DFT results

We ran full matrix elements in PBEsol, on HSE06's bands on GaMg<sub>2</sub>N<sub>4</sub>Sb [Pc, #7] (carriers: electrons) and found that its electron mobility calculated with full electron–phonon matrix elements is 800 cm²/Vs.